DFT results

According to r2SCAN, Au3Cu2 [I4/mmm, #139] has a lattice constant a of 2.831 Å and a lattice constant c of 18.92 Å.
According to rVV10, Se6TaZr2 [R-3, #148] has an elastic constant C44 of 13.07 GPa and a Poisson's ratio (Hill average) of 0.238.
At the PBEsol level, the CoLa3 (001) surface [Pnma, #62] (13.0 Å film) shows a surface energy of 1.02 J/m².
According to HSE06, the FeGa2Ni5 (100) surface [I4/mmm, #139] (3.7 Å film) has a largest spin moment on one atom of 3.357 μB.
According to PBEsol, a Co substitutional on Ni (CoNi) (next to 8 Ni and 4 Pt) in FeNi12Pt3 [Fmmm, #69] (1 in 24) has a substitution energy of 0.03 eV.
At the PBEsol level, the ordered Cd0.6Zn0.4S (100) surface [C2, #5] (13.4 Å film) shows an electron affinity of 4.90 eV.
At the HSE06+D3 level, a two-dimensional structure of BiIMgSr [R-3m, #166] (2 layers) shows a theoretical band gap of 1.89 eV.
At the PBEsol level, the (110) surface of AgSn [I4/m] (15.0 Å film) shows a work function of 4.24 eV.
At the HSE06 level, Sc2Pd2Ge3 [Cmcm] shows a theoretical band gap of 0.00 eV.
At the r2SCAN level, Ti4CdCu [Cmmm] shows a volume of 16.7 Å³ per atom.
According to LDA, the (100) surface of CdSn4Te5 [I4] (9.8 Å film) (remark: doubtful: it includes the strain energy of another functional's geometry) has a surface energy of 0.38 J/m².
At the r2SCAN level, a Sn substitutional on Si (SnSi) in stannite Cu2SiTe4Zn [I-42m, #121] (1 in 4) shows a substitution energy of -0.24 eV.
According to TM, MgSb4Te7 [P-3m1] has a theoretical widest gap near the Fermi level of 0.357 eV and a theoretical gap between filled and empty levels of 0.357 eV.
At the PBEsol level, La3MoO6 [R-3, #148] (remark: not the ground state) shows a theoretical gap between filled and empty levels of 0.043 eV.
According to PBEsol, a neutral Ga vacancy (13-fold site) in LaRh2NiGa4 [R-3m] (32-atom cell, from the pure elements) (remark: doubtful) has a defect formation energy of 1.85 eV.
According to PET-OMat-S (machine-learned potential), monoclinic CoSb2 [P2_1/c, #14] has an energy of formation of -0.16 eV per atom. Measurements on CoSb2 (P21/c) find a formation enthalpy of -54 kJ/mol, or -0.187 eV/atom (298 K).
According to TM, a Si substitutional on Ga (SiGa) in GaIr2Zn [Fm-3m, #225] (1 in 8) (remark: doubtful: it includes the strain energy of another functional's geometry) has a substitution energy of -0.85 eV.
At the HISS level, the Ga3LaPt (100) surface [I4mm, #107] (8.7 Å film) shows a work function of 4.01 eV.
At the r2SCAN level, the HfN5Ti2Zr2 (110) surface [I4mm, #107] (6.6 Å film) shows a work function of 2.23 eV.
According to PBEsol+D3(BJ), a Sb substitutional on Ge (SbGe) in Ge2Mg2SrZn2 [R-3m, #166] (1 in 8) (remark: doubtful: it includes the strain energy of another functional's geometry) has a substitution energy of 0.33 eV.
At the SevenNet-l3i5 (machine-learned potential) level, AgAuCu3Dy [Cm, #8] shows an energy of mixing from DyAgCu4 and DyAgAu4 in the F-43m structure of -35.16 meV/atom.
At the MACE-MPA-0 (machine-learned potential) level, NbAu2Ag [R3m] shows a lowest optical phonon at the zone centre (negative if imaginary) of 45.98 cm⁻¹.
According to r²SCAN+SOC, the (11-20) surface of Pt2PdGe4 [R-3m] (6.0 Å film) has a work function of 4.73 eV.
According to PET-MAD-S 1.6 (machine-learned potential), an Al substitutional on B (AlB) in BNb5Si3 [P6_3/mcm, #193] (1 in 4) has a substitution energy of 2.25 eV.